Simulation summary

bare Ru(0001), surface Ru atom (bonded to 9 Ru, and to Br of the adsorbate; level with the adsorbate-free surface's top heavy atom; one of 3 alike) beside reacted HBr (split into Br (on Ru) and H (on Ru)), coverage 0.99 per nm² | r2SCAN+rVV10 (remark: other products may be lower) | shortest Ru-Ru bond distance 2.58 Å | largest bond length d(Ru–Ru) 2.73 Å | d(Ru–Br_ads) 2.59 Å
elementary reaction Ta(NH₂)Br₃* + H* → Ta(NH₂)Br₂* + HBr* on ε-TaN(101̄1) with N termination | harmonic transition-state theory on RPBE//rev-vdW-DF2 (remark: the surface itself rearranges; only an estimate, as no saddle converged) | log10(k_f/s⁻¹) at 200 °C, per site at unit coverages -42.2 | log10(k_f/s⁻¹) at 300 °C, per site at unit coverages -32.5 | log10(k_f/s⁻¹) at 400 °C, per site at unit coverages -25.6 | log10 of the backward rate constant in site⁻¹ s⁻¹ at 300 °C and unit coverages -17.8
CH₃CHNHCH₃_ads on iridium (111) | r2SCAN+rVV10//rev-vdW-DF2 (remark: the same calculation in rev-vdW-DF2 missed its lab check) | E_f [CH₄(g)/NH₃(g)/H₂(g) reference] 1.08 eV
an isolated pair of neutral F and Kr atoms, lowest electronic state found, spin-unrestricted | scalar-relativistic r2SCAN | number of spin-up minus spin-down electrons with the atoms 1.6 Å apart 1 | number of spin-up minus spin-down electrons with the atoms 1.8 Å apart 1 | number of spin-up minus spin-down electrons with the atoms 2 Å apart 1 | number of spin-up minus spin-down electrons with the atoms 2.2 Å apart 1 | number of spin-up minus spin-down electrons with the atoms 2.4 Å apart 1
gallium(III) nitride (GaN) (space group No. 186), periodically ordered alloy containing 1 Al_Ga per 6 Ga lattice sites, wurtzite phase, neutral Ga₅AlN₆ cell with P31m symmetry | RPBE | mean lattice parameter ⟨a⟩ (host-cell basis) 3.227 Å | mean c lattice constant per host cell 5.250 Å
a shorted capacitor of tetragonal (P4mm) PbTiO3 (001) between V(001) electrodes, 16 cation planes thick, ending in TiO2 below and PbO above, bcc V strained to fit the film, abrupt single-domain model, at the top electrode | spin-polarized r2SCAN+rVV10 on geometries relaxed without spin (remark: the same calculation in r2SCAN+rVV10 missed its lab check; the electrode is strained by up to 7.9%; carriers spilled into the film in r2SCAN+rVV10, so barriers and fields reflect a pinned band edge, not the interface; sensitive to the k-mesh; includes any change in the interface's bonding) | electron barrier change ΔΦ_n upon polarization switching (away from the electrode minus toward it) -0.08 eV
amorphous InGaZnO₄ generated with a cooling rate of 3 K/ps, O atom (bonded to 1 Ga and 2 Zn; 3.89 Å from the defect) at an O vacancy holding two H (charge +2; as one H on metal and a hydroxyl; the missing O was bonded to 2 In and 1 Ga; nearest metals Ga at 1.9 Å, In at 2.0 Å, In at 2.3 Å, Ga at 3.3 Å and Zn at 3.6 Å) | r2SCAN (remark: such values missed their lab check; a learned potential made the glass) | ¹⁷O C_Q 5.78 MHz | EFG tensor asymmetry 0.49
β-Si3N4 (space group P63/m), interstitial Si, charge -1, spin 1/2, about Cs symmetry, nucleus: Si with 4 N at 1.72 to 1.80 Å, 2.84 Å from the atom with the most spin, mean of 2 alike | r2SCAN on HSE06 geometries | integrated spin magnetization in the atom's Voronoi volume 0.016 electrons
cyclo[C(CH2CH3)(SiCl3)CHCHCHCH] adsorbed on Ni/Si-terminated NiSi(010) (axes b < a < c) | optB88-vdW//rev-vdW-DF2 (remark: the same calculation in rev-vdW-DF2 missed its lab check) | chemisorption or physisorption energy (negative if bound) -2.11 eV | ΔE_form (ref. CH₄(g), SiH₄(g), HCl(g), H₂(g)) 2.40 eV
amorphous HfO2 with 6.7 OH per nm², reaction [C2H3O2]* + Ru(tmm)(CO)3 → [C2H3O2]Ru(tmm)(CO)2* + CO (Ru(tmm)(CO)3 = tricarbonyl(trimethylenemethane)ruthenium) at a full inhibitor layer of acetic acid (bound by AcOH + OH* → C2H3O2* + H2O; 6.7 per nm²), 1.19 nm² cell | r2SCAN+rVV10 (remark: an unconfirmed saddle; one patch of a glass that a learned potential made) | QTAIM charge of the reacting O atom at the transition state -1.24 e | QTAIM charge of the reacting Ru atom at the transition state 0.92 e | QTAIM charge of the reacting C atom at the transition state 1.13 e
vitreous Al₂SiO₅, reaction Si-O + NH3 → Si-NH2 + H-O of one molecule with one Si-O bond, local environment of one typical 1.61 Å bond: 4 O around the attacked Si, 1 Si and 1 Al around the departing O, with a 150° bond angle at the latter | r2SCAN+rVV10 (remark: barely checked against measurements; a learned potential made the glass; other bonds change too; probably about 0.2 eV too low, to judge by coupled cluster on molecules; the search is unsure in glasses with a metal; the highest of 2 saddles; includes the molecule's move from another atom, where it may react more easily; the attacked bond doesn't fully break; a higher saddle may lie on the way) | activation energy relative to the molecule's lowest-energy state next to the bond 1.05 eV
initially bare Mo(100), after adsorbing 5.1 F per nm², removal of one surface atom as Mo(g), 0.79 nm² cell | rev-vdW-DF2//r2SCAN+rVV10 (remark: not checked against measurements; an upper bound; r2SCAN+rVV10's magnetism here may be an artefact) | energy cost of removal at the easiest site found, with any ligands abstracted from the surface 7.00 eV
SnO2 (P42/mnm) with Ce on 6.25% of the Sn sites (1.7×10²¹ cm⁻³), periodic array of neutral dopants, at the undoped r2SCAN lattice, no spin-orbit coupling | TASK on r2SCAN geometries (remark: not checked against measurements; other states lie between the host-like edges) | calculated gap between occupied and unoccupied bands of the doped supercell at the sampled k-points 2.728 eV
a shorted capacitor of polar (Pca21) ZrO2 (001) between NiO2-ended LaNiO3(001) electrodes, 8 cation planes thick, cubic perovskite LaNiO3 strained to fit the film, abrupt single-domain model, polarization counted from cubic fluorite, at the interface that the polarization points away from | r2SCAN+rVV10 (remark: not checked against measurements; the electrode is strained by up to 5.7%; an electrode reconstructed) | Zr(film)–Ni(electrode) contacts per unit interface area 15.0 per nm² | d_min(Zr_film–Ni_electrode) 3.15 Å | ⟨d⟩ of Zr(film)–Ni(electrode) contacts 3.37 Å
the reaction MoO2Cl2* → MoO2Cl* + Cl* on Si-terminated tetragonal MoSi2(112) precovered with 8.1 Cl per nm², 1.24 nm² cell | optB88-vdW//rev-vdW-DF2 (remark: the same calculation in rev-vdW-DF2 missed its lab check on clean surfaces' barriers; the surface itself rearranges; the layer rearranges into a higher form than its reference, and a lower one may exist; it may split as it lands; the layer has a lower arrangement that the search missed; may include a further rebuilding of the surface; no saddle was found on the path) | activation energy along the proposed path, from the adsorbed reactant 0.41 eV
reaction CoCp2(g) + 47/14 Al(CH3)3(g) → CoAl(s) + 33/14 Al(CH3)2Cp(g) + 25/7 CH4(g) | ωB97M(2) with measured sublimation enthalpies and rev-vdW-DF2's formation energy of the solid (remark: the same calculation in ωB97M-V missed its lab check) | ΔH(298 K) of reaction -2.12 eV
gas-phase reaction WOF → WF + O | r2SCAN-D4//PBE0-D3(BJ) (remark: not checked against measurements) | reaction enthalpy at 298 K 750.1 kJ/mol
amorphous In-Ga oxide (In:Ga = 1:5), O atom (bonded to 3 Ga; 2.77 Å from the defect) at an O vacancy (charge 0; the missing O was bonded to 3 Ga; nearest metals Ga at 1.4 Å, Ga at 1.5 Å, Ga at 2.3 Å, Ga at 2.7 Å and Ga at 3.4 Å) | LAK on r2SCAN geometries (remark: such values missed their lab check; a learned potential made the glass; includes a lasting rearrangement of the glass) | ¹⁷O C_Q 5.93 MHz
V_N–In_B pair in isolated 1L h-BN | r2SCAN+rVV10 (remark: depends on the cell's size; not checked against measurements) | formation energy when neutral (from solid In, α-B and N2 gas) 9.62 eV
beta-gallia (space group No. 12), interstitial N, lowest-energy state along the hop path | HSE06 (remark: a rival form or path lies close; not checked against measurements) | ΔV_rel (q = +3, E_F = E_V) 11.2 Å³ | ΔV_rel (q = +3, E_F = E_C) 33.4 Å³
Cl/W(110) with 10.6 Cl atoms nm⁻² adsorbed on the originally clean surface, cell area 0.85 nm² | RPBE//r2SCAN+rVV10 (remark: r2SCAN+rVV10 missed its lab check on level shifts) | Φ 4.80 eV | ΔWF vs. unmodified surface 0.16 eV
methylated silica glass (SiCOH) with three Si atoms for every two methyl groups (simulation cell Si₂₇C₁₈O₄₅H₅₄), reaction Si-CH3 + HF → Si-F + CH4 of one molecule with one Si-CH3 bond, one representative site, d(Si–C) = 1.83 Å, attacked Si bound to 3 O + 1 C, leaving C to 3 H + 1 Si, ∠Si–C–X = 110°, 110°, 113° | r2SCAN+rVV10 (remark: not checked against measurements; the glass is a bond-switching model) | reactant complex energy with respect to the isolated molecule and the empty glass -0.50 eV
Pd₅HgSe (space group No. 123), DFT-r2SCAN optimised crystal structure | HSE06 | resistivity–mean free path product for transport along a, constant-λ approximation 28.5 ×10⁻¹⁶ Ω m² | product of bulk resistivity and electron mean free path for current along c, with constant mean free path 30.7 ×10⁻¹⁶ Ω m² | constant-mean-free-path ρλ (harmonic mean over the three principal axes) 29.2 ×10⁻¹⁶ Ω m²
aqueous H2PO2⁻, singlet; ligand, in any protonation state: hypophosphite | ωB97M-V/SMD//B3LYP-D4 with no outer waters | minimum donor-atom IAO partial charge -1.17 e
gas-phase elimination of an atomic fluorine anion from TiOF⁻ to leave TiO | ωB97M-V//ωB97X-D3(BJ) (remark: not checked against measurements; a ground state's spin is unsure) | energy of dissociation at 0 K 3.91 eV
interstitial C at the coincidence interface of B20 CoSi(001) with O-terminated α-quartz SiO2(0001), one solute atom per 1.54 nm², matched at 8:7 surface cells, rotated by 0°, SiO2 strained by 2.9% and 1.8% | PBEsol (remark: the same calculation in r2SCAN missed its lab check; an idealized interface, with no sites tried inside the SiO2; the partner has distorted; the host has moments that may be an artifact; the interface was relaxed in a higher electronic state; the fracture surfaces are metastable; the conductor would break within itself first; the bare oxygen-rich face may have a lower form) | ΔW_sep per solute atom (Rice-Wang), solute on the CoSi fracture surface, negative for embrittlement 0.41 eV
RuF(NH₂)⁺ → NH₂⁺ + RuF (gas phase) | ωB97M-V//ωB97X-D3(BJ) (remark: not checked against measurements) | energy of dissociation at 0 K 5.60 eV
α-cristobalite SiO2(101) with 4.9 F per nm², ligand transfer F* + SiCl(CH3)3 → Cl* + SiF(CH3)3, which hands Cl to a top Si atom (originally bonded to 3 O and 1 F), 1.63 nm² cell | RPBE//r2SCAN+rVV10 (remark: r2SCAN+rVV10 missed its lab check on barriers) | forward activation barrier starting from the adsorbed reactant 2.04 eV | ΔE_TS (relative to the separated reactants) 2.27 eV | E_a,rev (from the adsorbed products) 1.90 eV | overall barrier height with desorption, max(E_j − E_i) for state j after state i 2.27 eV
Ti self-diffusion in bulk hcp Ti | PBEsol (remark: the same calculation in r2SCAN missed its lab check) | migration barrier of the Ti self-interstitial 0.28 eV
free-standing 1T-SnS₂ monolayer with In at the Sn site | r2SCAN+rVV10 (remark: one charge is never the lowest in HSE06 (negative U); such values missed their lab check) | (+/0) defect level above the top of the valence band 0.47 eV | (+/0) defect level below the bottom of the conduction band 1.48 eV | absolute (+1/0) transition level (vacuum level = 0) -6.64 eV | (0/−) defect level above the top of the valence band 0.53 eV | (0/−) defect level below the bottom of the conduction band 1.43 eV | absolute (0/-1) transition level (vacuum level = 0) -6.59 eV
nickel disilicide (NiSi₂) (space group No. 225), interstitial B | RPBE (remark: not checked against measurements; the real crystal may never be dilute in its defects) | formation energy relative to the most stable B site in the extreme Ni-rich limit, where a native defect has zero formation energy 1.77 eV | formation energy relative to the most stable B site in the extreme Si-rich limit, where a native defect has zero formation energy 2.34 eV | ΔE_f relative to the most stable B site (midpoint chemical potentials) 1.68 eV
Sc–Bi pair (neutral atoms, isolated), in the lowest electronic state located | scalar-relativistic r2SCAN | energy of the next electron configuration found above the lowest at 0.45 Å separation 0.77 eV | energy of the next electron configuration found above the lowest at 0.5 Å separation 0.36 eV | energy of the next electron configuration found above the lowest at 0.8 Å separation 0.10 eV | energy of the next electron configuration found above the lowest at 0.9 Å separation 0.65 eV | energy of the next electron configuration found above the lowest at 1 Å separation 0.92 eV | energy of the next electron configuration found above the lowest at 1.1 Å separation 0.88 eV